DFT results

Calculations on LiCd₂InS₄ (I4̄2m, tetragonal) with HSE06 (remark: without LO-TO splitting) yield a highest optical phonon frequency at Γ of 341 cm⁻¹.